{"compound": "Li10N3I", "space_group": "P-6m2", "method": "r2SCAN", "ab-plane effective electron mass [m₀]": 0.46, "electron effective mass along the c axis [m₀]": 0.37}
{"compound": "K3Sc2UTe6", "space_group": "C2/m", "method": "r²SCAN+rVV10", "m_e* along b [m₀]": 0.62, "electron effective mass along a direction 9° from [100] [m₀]": 0.64, "electron effective mass at 9° from the normal to the ab plane [m₀]": 1.1}
{"compound": "SrY4Si3O13", "space_group": "P63", "method": "r2SCAN", "ab-plane effective electron mass [m₀]": 13, "electron effective mass along the c axis [m₀]": 1.2}
{"compound": "C₂₄H₂₂Cl₂CoN₆O₂", "space_group": "No. 2", "method": "r²SCAN+rVV10", "conduction-band effective mass 13° off the ac-plane normal [m₀]": 16}
{"compound": "C₅H₇AgO₂", "space_group": "No. 14", "method": "r²SCAN+rVV10", "effective electron mass at 4° to the c direction [m₀]": 1.4, "electron mass in a direction 4° away from the perpendicular to the b–c plane [m₀]": 12, "m_e* along b [m₀]": 45}
{"compound": "C₅H₁₀", "space_group": "No. 14", "method": "r²SCAN+rVV10", "electron effective mass along a direction 10° from [100] [m₀]": 0.94, "electron effective mass at 10° from the normal to the ab plane [m₀]": 1.3, "m_e* along b [m₀]": 1.8}
{"compound": "Co15O28", "space_group": "P-1", "method": "r²SCAN+U", "effective electron mass at 5° to the [101] direction [m₀]": 4.8, "conduction-band effective mass 21° off the ac-plane normal [m₀]": 36}
{"compound": "CrLi₂Cl₄", "space_group": "No. 12", "method": "r²SCAN+U", "m_e* along b [m₀]": 2.0, "effective electron mass at 20° to the [101] direction [m₀]": 2.1, "effective electron mass at 17° to the [101̄] direction [m₀]": 32}